Simulation summary

Within transition-state theory on HSE06-D3(BJ)//r2SCAN+rVV10, the reaction Ru(tmm)(CO)3 → Ru(tmm)(CO)2* + CO (Ru(tmm)(CO)3 = tricarbonyl(trimethylenemethane)ruthenium) at a full inhibitor layer of 3-hexyne (bound by hexyne + H* → C6H11*; 2.8 per nm²), less one molecule per cell, on wz-CoO(0001) with 5.7 bridging OH nm⁻², as a model of the native oxide on cobalt (1.40 nm² cell, gas at 10 Pa) (remark: not checked against measurements; an unconfirmed saddle; with estimated vibrations) is found to have a log10 of the net rate per site in s⁻¹, ignoring competing reactions (150 °C) of -20.4, a log10 of the net rate per site in s⁻¹, ignoring competing reactions (250 °C) of -16.6 and a log10 of the net rate per site in s⁻¹, ignoring competing reactions (350 °C) of -14.0.
The reaction SiH3(NSi2H6) → SiH3* + NSi2H6* at a full inhibitor layer of aniline (bound by aniline → C6H6N* + ½ H2; 2.7 per nm²) on bare W(110) (1.48 nm² cell, gas at 10 Pa) was studied in transition-state theory on rev-vdW-DF2//r2SCAN+rVV10 (remark: not checked against measurements; an unconfirmed saddle; other bonds change too; the product can fall back, so it assumes a further step that takes 1 s; the true top may be higher; with estimated vibrations), where its log10 of the net rate per site in s⁻¹, ignoring competing reactions (150 °C) equals -1.7, its log10 of the net rate per site in s⁻¹, ignoring competing reactions (250 °C) equals -4.8 and its log10 of the net rate per site in s⁻¹, ignoring competing reactions (350 °C) equals -6.8.
Within transition-state theory on rev-vdW-DF2//r2SCAN+rVV10, the reaction Ru(PhEt)* + H2 → Ru(PhEt)(H2) (which leaves the surface, with the co-reactant's H-H bond parted) on amorphous Si3N4 with 4.3 NH2 and 4.3 NH per nm², carrying the product of Ru(PhEt)(Et-chd) → Ru(PhEt)* + Et-chd (1.16 nm² cell, gas at 10 Pa) (remark: not checked against measurements; a higher saddle may lie on the way; a lower path may exist; a spin crossing wasn't calculated; a structure isn't fully relaxed; an upper limit; includes a rearrangement of the surface; its edge-sharing tetrahedra may be unusually reactive; its electronic state is in doubt; one patch of a glass that a learned potential made; the final products' energy is unknown; the precursor's own reaction is doubtful; the reference surface relaxed to a lower form; the slab has a lower form; the surface rearranged as it relaxed) is found to have a log10 of the net rate per site in s⁻¹, ignoring competing reactions (150 °C) of -1.1, a log10 of the net rate per site in s⁻¹, ignoring competing reactions (250 °C) of -0.3, a log10 of the net rate per site in s⁻¹, ignoring competing reactions (350 °C) of 0.3 and a log10 of the net rate per site in s⁻¹, ignoring competing reactions (450 °C) of 0.7.
Within transition-state theory on r2SCAN+rVV10, the reaction HfCp2Me2 → C12H15Hf* + H* (by C-H scission; HfCp2Me2 = bis(cyclopentadienyl)dimethylhafnium) at a full inhibitor layer of butanethiol (bound by BuSH → C4H9S* + ½ H2; 5.7 per nm²), less one molecule per cell, on bare Ru(0001) (1.57 nm² cell, gas at 10 Pa) (remark: not checked against measurements; an unconfirmed saddle; assumes that the H is carried off; the inhibitors move aside, over an unknown barrier; with estimated vibrations) is found to have a log10 of the net rate per site in s⁻¹, ignoring competing reactions (150 °C) of -13.9, a log10 of the net rate per site in s⁻¹, ignoring competing reactions (250 °C) of -11.9 and a log10 of the net rate per site in s⁻¹, ignoring competing reactions (350 °C) of -10.5.
Within transition-state theory on rev-vdW-DF2//r2SCAN+rVV10, the reaction O-H* + HfCpCl3 → O-Hf(C5H5)Cl2* + HCl (HfCpCl3 = trichloro(cyclopentadienyl)hafnium) on disordered RuO2 on Ru(0001) with an OH density of 3.8 nm⁻² (ruthenium native-oxide model) (1.57 nm² cell, gas at 10 Pa) (remark: this method missed its lab check on sticking probabilities; a higher saddle may lie on the way; a structure isn't fully relaxed; includes a change of the surface's moments; its electronic state is in doubt; one patch of a glass that a learned potential made; other bonds change too; with estimated vibrations) is found to have a log10 of the net rate per site in s⁻¹, ignoring competing reactions (150 °C) of -1.8, a log10 of the net rate per site in s⁻¹, ignoring competing reactions (250 °C) of 0.4, a log10 of the net rate per site in s⁻¹, ignoring competing reactions (350 °C) of 0.1 and a log10 of the net rate per site in s⁻¹, ignoring competing reactions (450 °C) of -0.1.
The reaction Mo(cht)(CO)3 → Mo(cht)(CO)2* + CO* (Mo(cht)(CO)3 = tricarbonyl(cycloheptatriene)molybdenum) on bare Co(0001) slab (0.84 nm² cell, gas at 10 Pa) was studied in transition-state theory on optB88-vdW//r2SCAN+rVV10 (remark: r2SCAN+rVV10 missed its lab check on sticking probabilities), where its log10 of the net rate per site in s⁻¹, ignoring competing reactions (150 °C) equals 4.2, its log10 of the net rate per site in s⁻¹, ignoring competing reactions (250 °C) equals 4.1, its log10 of the net rate per site in s⁻¹, ignoring competing reactions (350 °C) equals 4.1 and its log10 of the net rate per site in s⁻¹, ignoring competing reactions (450 °C) equals 4.1.
Within transition-state theory on rev-vdW-DF2//r2SCAN+rVV10, the reaction MoF5* + H2 → MoHF4* + HF on model native oxide of copper, Cu2O(100) with 5.6 bridging OH per nm², holding the surface product of O-H* + MoF6 → O-MoF5* + HF (1.43 nm² cell, gas at 10 Pa) (remark: not checked against measurements; a lower path may exist; a spin crossing wasn't calculated; other bonds change too; the precursor's own reaction is doubtful; the saddle covers only part of the step) is found to have a log10 of the net rate per site in s⁻¹, ignoring competing reactions (150 °C) of -15.9, a log10 of the net rate per site in s⁻¹, ignoring competing reactions (250 °C) of -11.7, a log10 of the net rate per site in s⁻¹, ignoring competing reactions (350 °C) of -8.9 and a log10 of the net rate per site in s⁻¹, ignoring competing reactions (450 °C) of -6.9.
The reaction C8H17S* + H2 → OctSH + H* at a full inhibitor layer of 1-octanethiol (bound by OctSH → C8H17S* + ½ H2; 5.9 per nm²) on bare Mo(110) slab (1.54 nm² cell, gas at 10 Pa) was studied in transition-state theory on rev-vdW-DF2//r2SCAN+rVV10 (remark: r2SCAN+rVV10 missed its lab check on layers' densities and losses; a higher saddle may lie on the way), where its log10 of the net rate per site in s⁻¹, ignoring competing reactions (150 °C) equals -22.2, its log10 of the net rate per site in s⁻¹, ignoring competing reactions (250 °C) equals -14.9, its log10 of the net rate per site in s⁻¹, ignoring competing reactions (350 °C) equals -10.8 and its log10 of the net rate per site in s⁻¹, ignoring competing reactions (450 °C) equals -8.0.
The reaction O-[C3H9Si]* + InCp → O-In* + [C3H9Si]C5H5 (InCp = (cyclopentadienyl)indium) at a full inhibitor layer of (dimethylamino)trimethylsilane (bound by SiMe3(NMe2) + H* → SiC3H9* + C2H7N; 2.5 per nm²), less one molecule per cell, on amorphous HfO2 with 6.7 OH per nm² (1.19 nm² cell, gas at 10 Pa) was studied in transition-state theory on r2SCAN+rVV10 (remark: not checked against measurements; one patch of a glass that a learned potential made; with estimated vibrations), where its log10 of the net rate per site in s⁻¹, ignoring competing reactions (150 °C) equals -22.6, its log10 of the net rate per site in s⁻¹, ignoring competing reactions (250 °C) equals -18.2 and its log10 of the net rate per site in s⁻¹, ignoring competing reactions (350 °C) equals -15.2.
The reaction [C3H7O]* + MoO2Cl2 → Cl* + [C3H7O]MoO2Cl at a full inhibitor layer of isopropanol (bound by iPrOH → C3H7O* + ½ H2; 5.0 per nm²), less one molecule per cell, on clean TiN(100) surface (1.78 nm² cell, gas at 10 Pa) was studied in transition-state theory on r2SCAN+rVV10 (remark: not checked against measurements; in the adsorbed product the ligand only bridges to the surface; with estimated vibrations), where its log10 of the net rate per site in s⁻¹, ignoring competing reactions (250 °C) equals 2.1, its log10 of the net rate per site in s⁻¹, ignoring competing reactions (400 °C) equals 4.1 and its log10 of the net rate per site in s⁻¹, ignoring competing reactions (550 °C) equals 4.1.
The reaction Hf(NMe2)4 → Hf(NMe2)3* + NMe2* (Hf(NMe2)4 = tetrakis(dimethylamido)hafnium) at a full inhibitor layer of butanethiol (bound by BuSH + OH* → C4H9S* + H2O; 5.5 per nm²) on ZnO(0001) (wurtzite, hydroxylated, bridging OH 5.6/nm²) (1.44 nm² cell, gas at 10 Pa) was studied in transition-state theory on rev-vdW-DF2//r2SCAN+rVV10 (remark: not checked against measurements; from a constrained structure, not a true saddle; the final products' energy is unknown; the polar slab has an unscreened field; with estimated vibrations), where its log10 of the net rate per site in s⁻¹, ignoring competing reactions (150 °C) equals -128.6, its log10 of the net rate per site in s⁻¹, ignoring competing reactions (250 °C) equals -105.5 and its log10 of the net rate per site in s⁻¹, ignoring competing reactions (350 °C) equals -89.8.
Within transition-state theory on rev-vdW-DF2//r2SCAN+rVV10, the reaction C4H7O2* + H2 → nPrCOOH + H* at a full inhibitor layer of butanoic acid (bound by nPrCOOH + OH* → C4H7O2* + H2O; 0.7 per nm²) on methylated a-SiO2 (SiOCH model) with 2.8 Si-CH3 and 1.4 OH per nm² (1.45 nm² cell, gas at 10 Pa) (remark: r2SCAN+rVV10 missed its lab check on layers' densities and losses; one patch of a glass that a learned potential made; the slab may have a lower form) is found to have a log10 of the net rate per site in s⁻¹, ignoring competing reactions (150 °C) of -14.9, a log10 of the net rate per site in s⁻¹, ignoring competing reactions (250 °C) of -11.6, a log10 of the net rate per site in s⁻¹, ignoring competing reactions (350 °C) of -9.4 and a log10 of the net rate per site in s⁻¹, ignoring competing reactions (450 °C) of -7.8.
Within transition-state theory on ωB97M-V//r2SCAN+rVV10, the reaction O-H* + Hf(MeCp)2Me(OMe) → O-Hf(MeCp)2Me* + MeOH (Hf(MeCp)2Me(OMe) = methoxo(methyl)bis(methylcyclopentadienyl)hafnium) on OH-passivated 4H-SiC(0001) (one Si–OH bond per topmost Si) (0.98 nm² cell, gas at 10 Pa) (remark: r2SCAN+rVV10 missed its lab check on sticking probabilities; on the hexagonally stacked one of this polytype's two terraces; with estimated vibrations) is found to have a log10 of the net rate per site in s⁻¹, ignoring competing reactions (150 °C) of -13.2, a log10 of the net rate per site in s⁻¹, ignoring competing reactions (250 °C) of -11.6, a log10 of the net rate per site in s⁻¹, ignoring competing reactions (350 °C) of -10.4 and a log10 of the net rate per site in s⁻¹, ignoring competing reactions (450 °C) of -9.6.
Within transition-state theory on r2SCAN+rVV10, the reaction SiH3Cl → SiH3* + Cl* (with one of the surface's OH pulled off it and onto the Si in the product's settled form, so that the unit has no bond to the surface) on amorphous Al2O3 with 7.2 OH/nm² (1.11 nm² cell, gas at 10 Pa) (remark: this method missed its lab check on sticking probabilities; a lower path may exist; a product has no bond to the surface, and might desorb; includes a surface proton's move; one patch of a glass that a learned potential made; the product can fall back, so it assumes a further step that takes 1 s; the slab has a lower form; with estimated vibrations) is found to have a log10 of the net rate per site in s⁻¹, ignoring competing reactions (150 °C) of -3.9, a log10 of the net rate per site in s⁻¹, ignoring competing reactions (250 °C) of -4.0, a log10 of the net rate per site in s⁻¹, ignoring competing reactions (350 °C) of -5.5 and a log10 of the net rate per site in s⁻¹, ignoring competing reactions (450 °C) of -6.6.
Within transition-state theory on HSE06-D3(BJ)//r2SCAN+rVV10, the reaction Si-H* + SiH3Cl → Si-SiH3* + HCl on H-covered Si0.5Ge0.5(100)-(2×1) in which both atoms of every dimer carry one H each (1.22 nm² cell, gas at 10 Pa) (remark: r2SCAN+rVV10 missed its lab check on sticking probabilities; one random arrangement of the alloy; with estimated vibrations) is found to have a log10 of the net rate per site in s⁻¹, ignoring competing reactions (150 °C) of -15.5, a log10 of the net rate per site in s⁻¹, ignoring competing reactions (250 °C) of -12.2, a log10 of the net rate per site in s⁻¹, ignoring competing reactions (350 °C) of -9.9 and a log10 of the net rate per site in s⁻¹, ignoring competing reactions (450 °C) of -8.3.
Within transition-state theory on HSE06-D3(BJ)//r2SCAN+rVV10, the reaction MoCl5 → MoCl4* + Cl* at a full inhibitor layer of butanethiol (bound by BuSH + OH* → C4H9S* + H2O; 5.8 per nm²) on hydroxylated hexagonal La2O3(0001), with 10.0 OH per nm² (1.20 nm² cell, gas at 10 Pa) (remark: not checked against measurements; a structure isn't fully relaxed; a surface atom is drawn up, over an unknown barrier; from a constrained structure, not a true saddle; its electronic state is in doubt; the final products' energy is unknown; the slab has a lower form; the surface has many forms, and lower ones may exist; with estimated vibrations) is found to have a log10 of the net rate per site in s⁻¹, ignoring competing reactions (250 °C) of -32.6, a log10 of the net rate per site in s⁻¹, ignoring competing reactions (400 °C) of -25.7 and a log10 of the net rate per site in s⁻¹, ignoring competing reactions (550 °C) of -21.3.
Within transition-state theory on r2SCAN+rVV10, the reaction Ru(tmm)(CO)3 → Ru(tmm)(CO)2* + CO* (Ru(tmm)(CO)3 = tricarbonyl(trimethylenemethane)ruthenium) at a full inhibitor layer of aniline (bound by aniline → C6H6N* + ½ H2; 3.7 per nm²) on bare Cu(110) slab (1.08 nm² cell, gas at 10 Pa) (remark: not checked against measurements; from a constrained structure, not a true saddle; the product can fall back, so it assumes a further step that takes 1 s; with estimated vibrations) is found to have a log10 of the net rate per site in s⁻¹, ignoring competing reactions (150 °C) of -13.1, a log10 of the net rate per site in s⁻¹, ignoring competing reactions (250 °C) of -13.2 and a log10 of the net rate per site in s⁻¹, ignoring competing reactions (350 °C) of -13.3.
The reaction MoCl5 → MoCl4* + Cl* at a full inhibitor layer of (dimethylamino)trimethylsilane (bound by SiMe3(NMe2) → SiC5H14N* + ½ H2; 1.9 per nm²), less one molecule per cell, on bare Ir(111) slab (1.59 nm² cell, gas at 10 Pa) was studied in transition-state theory on r2SCAN+rVV10 (remark: not checked against measurements; the product can fall back, so it assumes a further step that takes 1 s; with estimated vibrations), where its log10 of the net rate per site in s⁻¹, ignoring competing reactions (250 °C) equals 1.8, its log10 of the net rate per site in s⁻¹, ignoring competing reactions (400 °C) equals 1.6 and its log10 of the net rate per site in s⁻¹, ignoring competing reactions (550 °C) equals 1.5.
Within transition-state theory on rev-vdW-DF2//r2SCAN+rVV10, the reaction Ru(EtCp)* + H2 → RuH* + EtCpH on AlN(0001), with NH2 on three in four of the top Al atoms and NH3 on the rest, carrying the product of N-H* + Ru(EtCp)(dmpd) → N-Ru(EtCp)* + Hdmpd (1.00 nm² cell, gas at 10 Pa) (remark: not checked against measurements; a lower path may exist; a structure isn't fully relaxed; the polar slab has an unscreened field; the precursor's own reaction is doubtful; the product can fall back, so it assumes a further step that takes 1 s; the saddle covers only part of the step; the saddle may be that of another motion) is found to have a log10 of the net rate per site in s⁻¹, ignoring competing reactions (150 °C) of -23.2, a log10 of the net rate per site in s⁻¹, ignoring competing reactions (250 °C) of -20.8, a log10 of the net rate per site in s⁻¹, ignoring competing reactions (350 °C) of -18.0 and a log10 of the net rate per site in s⁻¹, ignoring competing reactions (450 °C) of -14.5.
Within transition-state theory on HSE06-D3(BJ)//r2SCAN+rVV10, the reaction O-H* + MoO2Cl2 → O-MoO2Cl* + HCl on GaN(0001) with 75% of the surface Ga atoms bearing OH and 25% bearing H2O (1.05 nm² cell, gas at 10 Pa) (remark: r2SCAN+rVV10 missed its lab check on sticking probabilities; a lower path may exist; includes a rearrangement of the surface; other bonds change too; the polar slab has an unscreened field; the slab has a lower form) is found to have a log10 of the net rate per site in s⁻¹, ignoring competing reactions (150 °C) of 1.0, a log10 of the net rate per site in s⁻¹, ignoring competing reactions (250 °C) of 2.8, a log10 of the net rate per site in s⁻¹, ignoring competing reactions (350 °C) of 2.1 and a log10 of the net rate per site in s⁻¹, ignoring competing reactions (450 °C) of 1.4.
Within transition-state theory on HSE06-D3(BJ)//r2SCAN+rVV10, the reaction C4H10O3P* + H2O → BuPO3H2 + OH* at a full inhibitor layer of butylphosphonic acid (bound by BuPO3H2 + OH* → PC4H10O3* + H2O; 1.4 per nm²) on amorphous WO3 with 4.1 OH per nm² (a model of tungsten's native oxide) (1.46 nm² cell, gas at 10 Pa) (remark: r2SCAN+rVV10 missed its lab check on layers' densities and losses; an approximate top, which may be no true saddle; an unconfirmed saddle; one patch of a glass that a learned potential made; with estimated vibrations) is found to have a log10 of the net rate per site in s⁻¹, ignoring competing reactions (150 °C) of -14.0, a log10 of the net rate per site in s⁻¹, ignoring competing reactions (250 °C) of -10.7, a log10 of the net rate per site in s⁻¹, ignoring competing reactions (350 °C) of -8.4 and a log10 of the net rate per site in s⁻¹, ignoring competing reactions (450 °C) of -6.8.
The reaction O-[C4H12NSi]* + Ru(EtCp)2 → O-Ru(EtCp)* + [C4H12NSi]EtCp (Ru(EtCp)2 = bis(ethylcyclopentadienyl)ruthenium) at a full inhibitor layer of bis(dimethylamino)dimethylsilane (bound by SiMe2(NMe2)2 + H* → SiC4H12N* + C2H7N; 2.0 per nm²) on amorphous MoO3 with 4.1 OH per nm² (a model of molybdenum's native oxide) (1.46 nm² cell, gas at 10 Pa) was studied in transition-state theory on HSE06-D3(BJ)//r2SCAN+rVV10 (remark: not checked against measurements; a structure isn't fully relaxed; from a constrained structure, not a true saddle; one patch of a glass that a learned potential made; with estimated vibrations), where its log10 of the net rate per site in s⁻¹, ignoring competing reactions (150 °C) equals -33.8, its log10 of the net rate per site in s⁻¹, ignoring competing reactions (250 °C) equals -27.1 and its log10 of the net rate per site in s⁻¹, ignoring competing reactions (350 °C) equals -22.7.
The reaction Ru(cymene)(chd) → Ru(cymene)* + chd (Ru(cymene)(chd) = (1,3-cyclohexadiene)(p-cymene)ruthenium) on amorphous TiO2 with 4.1 OH/nm² (1.46 nm² cell, gas at 10 Pa) was studied in transition-state theory on r2SCAN+rVV10 (remark: this method missed its lab check on sticking probabilities; a higher saddle may lie on the way; a lower path may exist; a spin crossing wasn't calculated; one patch of a glass that a learned potential made; the saddle covers only part of the step), where its log10 of the net rate per site in s⁻¹, ignoring competing reactions (150 °C) equals -7.2, its log10 of the net rate per site in s⁻¹, ignoring competing reactions (250 °C) equals -5.9, its log10 of the net rate per site in s⁻¹, ignoring competing reactions (350 °C) equals -5.0 and its log10 of the net rate per site in s⁻¹, ignoring competing reactions (450 °C) equals -4.4.
Within transition-state theory on ωB97M-V//r2SCAN+rVV10, the reaction N-H* + Hf(MeCp)2Me(OMe) → N-Hf(MeCp)2(OMe)* + CH4 (Hf(MeCp)2Me(OMe) = methoxo(methyl)bis(methylcyclopentadienyl)hafnium) on dimerized Si(100)-(2×1) slab bearing one NH2 per dimer along one side of the row and one H per dimer along the other (1.18 nm² cell, gas at 10 Pa) (remark: r2SCAN+rVV10 missed its lab check on sticking probabilities; crowded by its periodic images) is found to have a log10 of the net rate per site in s⁻¹, ignoring competing reactions (150 °C) of -7.5, a log10 of the net rate per site in s⁻¹, ignoring competing reactions (250 °C) of -6.8, a log10 of the net rate per site in s⁻¹, ignoring competing reactions (350 °C) of -6.4 and a log10 of the net rate per site in s⁻¹, ignoring competing reactions (450 °C) of -6.1.